bare tungsten(110), tris(dimethylamino)(methyl)silane adsorbed, 1.13 nm² supercell | r2SCAN+rVV10 | closest approach of the molecule's N to any surface W atom 2.30 Å | adsorption-induced elongation of the molecule's longest-stretched Si-N bond 8 % | net Bader charge of the adsorbed molecule -0.33 e
amorphous WO₃ with an OH density of 4.1 nm⁻², as a model of native W oxide, tetrakis(dimethylamido)hafnium adsorbed on a full inhibitor layer of acetic acid (bound by AcOH + OH* → C2H3O2* + H2O; 3.4 per nm²), less one molecule per cell,, 1.46 nm² supercell | r2SCAN+rVV10 (remark: one patch of a glass that a learned potential made) | closest approach of the molecule's N to any surface W atom 2.20 Å | closest approach of the molecule's Hf to any surface O atom 2.22 Å | precursor Hf height relative to the top of the undisturbed layer (highest heavy atom) 0.6 Å | net Bader charge of the adsorbed molecule 0.30 e